Calculated properties

1. Cd2In3Sn3O12 [R3], pair: In Sn: a learned potential lowest energy to swap two atoms with a machine-learned force field (MLFF-optimized cells, not reoptimized by DFT) -0.30 eV, ΔE of the lowest-energy other atomic arrangement vs. the reference crystal by machine-learning force field (minimal cells, or any cell if clearly more stable than the reference, MLFF-relaxed and not DFT-relaxed) -5 meV/atom